{"formula": "SiHCl2 adsorbed on the CH3-precovered Si-terminated NbSi2(10-12) surface (7.8 CH3/nm²)", "case": "1.53 nm² cell", "xc": "rev-vdW-DF2", "remark": "the surface itself rearranges; may include a further rebuilding of the surface", "minimum bond length from adsorbed-species silicon to surface niobium [angstrom]": 2.74, "length of the longest Cl-Si bond within the adsorbed species [angstrom]": 2.17, "intramolecular Si–H bond length of the adsorbed species [angstrom]": 1.51}